Compound & Symmetry & System & Theory & Remark & Result \\
\hline
Mo & Im-3m & ruthenium atoms randomly occupying molybdenum lattice sites, 12.0 defects per 100 lattice sites & PBEsol & - & density of states at the Fermi level 0.83 states/(eV atom) \\
CoSi2 & Fm-3m & iridium atoms randomly occupying cobalt lattice sites, 12.1 defects per 100 lattice sites, i.e. 36% of the Co sublattice & LDA on PBEsol geometries & a cell changed shape, which a film might not allow & density of states at the Fermi level 0.32 states/(eV atom) \\
NbAs & I4_1md & unsupported nanowire of diameter 1.65 nm with its axis along [100], made, 42 atoms per unit cell, composition Nb21As21 & PBEsol on rescaled r2SCAN geometries & partly reconstructed from the ideal cut; its moments gain little, and may vanish with more k-points & density of states at the Fermi level 0.614 states/(eV atom) \\
Al3Ir & P6_3/mmc & unsupported nanowire of diameter 0.95 nm with its axis along [2-1-10], made, 20 atoms per unit cell, composition Al15Ir5 & r2SCAN & another spin state competes & density of states at the Fermi level 0.392 states/(eV atom) \\
YSi & Cmcm & antisite disorder, long-range order parameter 0.75, where 1 is ordered and 0 random & r2SCAN on PBEsol geometries & the lattice partly rebuilt itself on relaxing; a cell changed shape, which a film might not allow & density of states at the Fermi level 0.55 states/(eV atom); energy above the perfect crystal 0.282 eV/atom \\
Os2Al3 & I4/mmm & free-standing 1.32 nm thick (110) film, 6 atomic layers & RPBE on rescaled r2SCAN geometries & - & density of states at the Fermi level 0.707 states/(eV atom) \\
amorphous phase of Ru60Ta15N25 & - & liquid-quenched & r2SCAN on PBEsol geometries & its elements have begun to separate, so it may depend on the cell's size; a learned potential made the glass & density of states at the Fermi level 0.67 states/(eV atom) \\
Cu2Al3 & P-3m1 & unsupported nanowire of diameter 1.16 nm with its axis along [2-1-10], made, 30 atoms per unit cell, composition Al18Cu12 & PBEsol on rescaled r2SCAN geometries & functionals differ widely on its moments & density of states at the Fermi level 0.439 states/(eV atom) \\
HfN & Fm-3m & ruthenium atoms randomly occupying hafnium lattice sites, 2.9 defects per 100 lattice sites, i.e. 6% of the Hf sublattice & r2SCAN on PBEsol geometries & many defects may have changed form on relaxing & density of states at the Fermi level 0.28 states/(eV atom) \\
RuAl & Pm-3m & randomly placed Ti atoms on Al sites, 2.8 per 100 lattice sites, or 6% of the Al sites & LDA on PBEsol geometries & - & density of states at the Fermi level 0.78 states/(eV atom) \\
TaC & Fm-3m & unsupported nanowire of diameter 0.43 nm with its axis along [111], made, 10 atoms per unit cell, composition Ta5C5 & r2SCAN & partly reconstructed from the ideal cut; magnetic here, unlike the bulk, perhaps spuriously; another spin state competes; a lower magnetic state may have been missed & density of states at the Fermi level 0.188 states/(eV atom) \\
CoAl & Pm-3m & cobalt atoms randomly occupying aluminum lattice sites, starting from ferromagnetic order, with defects on 6% of aluminum positions, or 2.8 out of 100 sites in the crystal & r2SCAN on PBEsol geometries & this functional tends to overestimate metals' moments & density of states at the Fermi level 0.36 states/(eV atom) \\
RhSi & Pnma & suspended (010)-oriented film, 0.46 nm in thickness,, thickness of 3 atomic planes & r2SCAN & magnetic here, unlike the bulk, perhaps spuriously; functionals differ widely on its moments & density of states at the Fermi level 0.549 states/(eV atom) \\
W & Im-3m & randomly placed Ni atoms on W sites, 12.0 per 100 lattice sites & r2SCAN on PBEsol geometries & - & density of states at the Fermi level 0.63 states/(eV atom) \\
Ta & Im-3m & tin atoms randomly occupying tantalum lattice sites, 3.0 defects per 100 lattice sites & r2SCAN on PBEsol geometries & - & density of states at the Fermi level 1.1 states/(eV atom) \\
NiSi & Pnma & zinc atoms randomly occupying silicon lattice sites, 6.2 defects per 100 lattice sites, i.e. 12% of the Si sublattice & PBEsol & a cell changed shape, which a film might not allow & density of states at the Fermi level 0.25 states/(eV atom) \\
Cu & Fm-3m & tantalum atoms randomly occupying copper lattice sites, 2.9 defects per 100 lattice sites & LDA on PBEsol geometries & - & density of states at the Fermi level 0.34 states/(eV atom) \\
W2N & I41/amd & free-standing 0.48 nm diameter [110] nanowire, 9 atoms per repeat, as W6N3 & RPBE on rescaled r2SCAN geometries & partly reconstructed from the ideal cut; functionals differ widely on its moments & density of states at the Fermi level 0.452 states/(eV atom) \\
Pt2Si & I4/mmm & unsupported nanowire of diameter 0.92 nm with its axis along [110], made, 24 atoms per unit cell, composition Pt16Si8 & PBEsol + non-self-consistent spin-orbit coupling on rescaled r2SCAN geometries & - & density of states at the Fermi level (broadened, with the Fermi level inside its gap) 0.233 states/(eV atom) \\
Zr4Al3 & P6/mmm & atomic site-swapping disorder, S_LRO = 0.75, versus 1 for the ordered crystal and 0 for random site occupancy & LDA on PBEsol geometries & - & density of states at the Fermi level 0.76 states/(eV atom); energy above the perfect crystal 0.137 eV/atom \\
Ru & P6_3/mmc & molybdenum atoms randomly occupying ruthenium lattice sites, 12.0 defects per 100 lattice sites & LDA on PBEsol geometries & - & density of states at the Fermi level 0.77 states/(eV atom) \\
Al & Fm-3m & argon atoms randomly occupying aluminum lattice sites, 5.8 defects per 100 lattice sites & LDA on PBEsol geometries & the lattice partly rebuilt itself on relaxing; a cell changed shape, which a film might not allow & density of states at the Fermi level 0.41 states/(eV atom) \\
NiAl & Pm-3m & zirconium atoms randomly occupying aluminum lattice sites, 2.8 defects per 100 lattice sites, i.e. 6% of the Al sublattice & PBEsol & - & density of states at the Fermi level 0.39 states/(eV atom) \\
amorphous phase of Ru30Ta45C25 & - & liquid-quenched & PBEsol & a learned potential made the glass & density of states at the Fermi level 0.56 states/(eV atom) \\
Rh & Fm-3m & sulfur atoms randomly occupying rhodium lattice sites, 2.9 defects per 100 lattice sites & r2SCAN on PBEsol geometries & not fully relaxed & density of states at the Fermi level 1.2 states/(eV atom) \\
LaSi2 & I41/amd & randomly placed La vacancies, 6.2 per 100 lattice sites, or 19% of the La sites & LDA on PBEsol geometries & from only two cells & density of states at the Fermi level 0.44 states/(eV atom) \\
TaSi2 & P6_222 & unsupported nanowire of diameter 0.82 nm with its axis along [10-10], made, 30 atoms per unit cell, composition Ta10Si20 & PBEsol on rescaled r2SCAN geometries & - & density of states at the Fermi level 0.716 states/(eV atom) \\
WSi2 & I4/mmm & suspended (110)-oriented film, 2.95 nm in thickness,, thickness of 13 atomic planes & RPBE on rescaled r2SCAN geometries & - & density of states at the Fermi level 0.277 states/(eV atom) \\
ScAl & Pm-3m & free-standing 1.32 nm diameter [100] nanowire, 24 atoms per repeat, as Al12Sc12 & PBEsol on rescaled r2SCAN geometries & - & density of states at the Fermi level 0.936 states/(eV atom) \\
TiSi2 & Fddd & rhodium atoms randomly occupying titanium lattice sites, 11.9 defects per 100 lattice sites, i.e. 36% of the Ti sublattice & PBEsol & - & density of states at the Fermi level 0.35 states/(eV atom) \\
PtAl2 & Fm-3m & suspended (100)-oriented film, 0.49 nm in thickness,, 3-atomic-layer slab with two Al-terminated surfaces & r2SCAN & - & density of states at the Fermi level 0.295 states/(eV atom) \\
CuAl2 & I4/mcm & suspended (110)-oriented film, 0.99 nm in thickness,, 9-layer slab, Al-terminated on both sides, outermost Al–Al interlayer spacing 1.35 Å before relaxation, ordered Cl adlayer on the top surface at 4.9 atoms/nm² & r2SCAN & - & density of states at the Fermi level (per atom of the conductor) 0.318 states/(eV atom) \\